Calculated properties

r2SCAN+U run on MnCr2VO6 (P1) finished: C11 = 342 GPa, C12 = 155 GPa, C13 = 147 GPa, C22 = 314 GPa, C23 = 144 GPa, C33 = 305 GPa
r2SCAN+U run on Ca₃Mo₂O₇ (Cc) finished: C44 = 92.9 GPa, C55 = 67.7 GPa, C66 = 67.5 GPa, C15 = 6.3 GPa, C25 = -4.2 GPa, C35 = -1.9 GPa
r2SCAN+rVV10 run on AgLaS₃Sr (C2/m) finished: C46 = -2.9 GPa
r2SCAN run on Ca₃Pt₂Zn₄ (C2/m) finished: C44 = 26.9 GPa, C55 = 18.1 GPa, C66 = 27.1 GPa, C15 = -1.1 GPa, C25 = -13.3 GPa, C35 = -3.4 GPa
r2SCAN+rVV10 run on BiIn₄ (C2/m) finished: C46 = -13.8 GPa
r2SCAN run on As₄CaHfY₂ (P2/m) finished: C44 = 68.1 GPa, C55 = 69.3 GPa, C66 = 57.0 GPa, C15 = -21.1 GPa, C25 = 19.3 GPa, C35 = -2.6 GPa
r2SCAN run on CCrMoSi₂Y₂ (Cm) finished: C11 = 231 GPa, C12 = 80.4 GPa, C13 = 65.2 GPa, C22 = 188 GPa, C23 = 90.4 GPa, C33 = 239 GPa
r2SCAN+rVV10 run on Br₂Se₂Th (C2/m) finished: C46 = -0.5 GPa
r2SCAN+rVV10 run on C₁₀H₈Br₂HgN₂S₂ (C2/c) finished: C46 = -1.1 GPa
r2SCAN+rVV10 run on C₄H₁₂Cl₄FeP (P6₃mc) finished: C11 = 14.3 GPa, C12 = 5.8 GPa, C13 = 5.2 GPa, C33 = 16.0 GPa, C44 = 5.4 GPa
r2SCAN run on ScZr₈ (P6/mmm) finished: C11 = 176 GPa, C12 = 59.6 GPa, C13 = 39.1 GPa, C33 = 211 GPa, C44 = 44.2 GPa
r2SCAN+rVV10 run on C8H9BrF3NO (P1) finished: C45 = 1.1 GPa, C46 = 0.0 GPa, C56 = -1.0 GPa
r2SCAN+rVV10 run on VTeSe4 (P-1) finished: C24 = 2.8 GPa, C25 = -0.5 GPa, C26 = 7.7 GPa, C34 = 5.7 GPa, C35 = 2.9 GPa, C36 = -0.4 GPa
r2SCAN run on AuBa (Pnma) finished: C44 = 16.2 GPa, C55 = 14.2 GPa, C66 = 17.1 GPa
r2SCAN run on Au₃Pd₂ (Cmcm) finished: C44 = 20.0 GPa, C55 = 35.9 GPa, C66 = 50.9 GPa
r2SCAN run on CaGaIr₂Si (P4/nmm) finished: C11 = 234 GPa, C12 = 108 GPa, C13 = 124 GPa, C33 = 229 GPa, C44 = 51.6 GPa, C66 = 81.7 GPa
r2SCAN run on AgRhF4 (P21/c) finished: C11 = 103 GPa, C12 = 58.7 GPa, C13 = 51.5 GPa, C22 = 94.1 GPa, C23 = 66.2 GPa, C33 = 101 GPa
r2SCAN run on SrRuGa3 (C2/m) finished: C46 = 12.0 GPa
r2SCAN run on CuLa₂P₃Rh₄ (P4̄m2) finished: C11 = 229 GPa, C12 = 112 GPa, C13 = 134 GPa, C33 = 241 GPa, C44 = 71.8 GPa, C66 = 52.3 GPa
r2SCAN+rVV10 run on SeO2 (Cc) (remark: elastically unstable) finished: C11 = 43.9 GPa, C12 = 7.4 GPa, C13 = 11.3 GPa, C22 = 37.0 GPa, C23 = 12.1 GPa, C33 = 24.3 GPa
r2SCAN run on Cu₂Hf (P6/mmm) finished: C11 = 248 GPa, C12 = 120 GPa, C13 = 96.7 GPa, C33 = 177 GPa, C44 = 47.5 GPa
r2SCAN run on Ga₂Pd₂Y (I4/mmm) finished: C11 = 112 GPa, C12 = 111 GPa, C13 = 115 GPa, C33 = 126 GPa, C44 = 28.8 GPa, C66 = 16.2 GPa
r2SCAN run on Ga₂GeSiY₂ (Amm2) finished: C44 = 65.4 GPa, C55 = 45.5 GPa, C66 = 30.8 GPa
r2SCAN run on AlHf₂Pd₂ (P4/mbm) finished: C11 = 205 GPa, C12 = 130 GPa, C13 = 127 GPa, C33 = 210 GPa, C44 = 70.3 GPa, C66 = 62.4 GPa